First-principles data

With hybrid DFT (HSE06), we obtain for monoclinic LiAl2Te3I (Cm, No. 8) a computed smallest direct band-gap energy Eg,dir of 2.69 eV.
Calculations on CoBe3 (Fm-3m) with DFT (r2SCAN) yield a V/N of 8 A^3/atom.
Calculations on trigonal NdCrTeO6 (P-31c, No. 163) with r²SCAN+U yield a formation energy from the elements of -2.4 eV per atom.
Calculations on PdV2O6 (C2/c) with hybrid DFT (HSE06) yield a net magnetic moment μ of 0.0 μB/atom.
With DFT (r2SCAN), we obtain for tetragonal Zr4IrGa (P4/mcc, No. 124) a G-modulus of 26 GPa and a Young's modulus E of 72 GPa.
With PBEsol+DMFT at 600 K with a fixed double counting, we obtain for NiRh2S4 (C2/m) a magnetic-ion contribution to the states at the poorer edge of the DMFT gap (0 if there is no gap or a wide band sets it) of 0.00 %.
With DFT (r2SCAN), we obtain for trigonal MnCo2 (P-3m1, No. 164) a G-modulus of 84 GPa and a Young's modulus E of 214 GPa.
With DFT (r2SCAN), we obtain for cubic Ba3Ir4Ga4 (I-43m, No. 217) a D_calc of 9.86 g/cc, a decomposition energy (negative if stable) of 54 meV per atom, a cohesive energy of 4.73 eV per atom and a DOS at the Fermi level of 0.82 per eV per atom.
Calculations on a cubic IrGe2(331) slab (Fm-3m, No. 225) with DFT (r2SCAN) yield a γ_surf of 1.0 J/m².
With DFT (r2SCAN), we obtain for orthorhombic FeAl6 (Cmcm, No. 63) a D_calc of 3.52 g/cc, a decomposition energy (negative if stable) of 6 meV per atom, a cohesive energy of 3.87 eV per atom and a DOS at the Fermi level of 0.332 per eV per atom. Measurements on it find a density of 3.45 g/cm³ (orthorhombic).
Calculations on a tetragonal CaNi4As2(210) slab (P42/mnm, No. 136) (no spin) with DFT (r2SCAN) yield a γ_surf of 1.3 J/m².
With DFT (r2SCAN), we obtain for Fe3NiP2 (P-62m) a maximum magnetic moment on an individual atom of 2.42 Bohr magnetons, a magnetic polarization J of 0.00 T, an abs(P(EF)) of 0.00 % and a ferromagnetic stabilization energy relative to the lowest competing magnetic order of -22 meV per magnetic atom.